Simulation summary

1. diamond cubic elemental silicon, complex of a substitutional B atom and the vacancy, charge -1, spin 1, about C3v symmetry, nucleus: Si with 3 Si at 2.36 to 2.37 Å, with the most spin, mean of 3 alike: PBEsol on HSE06 geometries (remark: the isotropic part lacks core polarization) A_iso(²⁹Si) -203 MHz, silicon-29 dipolar hyperfine coupling constant (A∥ − A_iso)/2 -14.5 MHz